Computed values

We ran DFT (LDA) on KSbS2 (R-3m) and found that its lowest optical phonon frequency at Γ (imaginary shown as negative) is 83.59 cm⁻¹.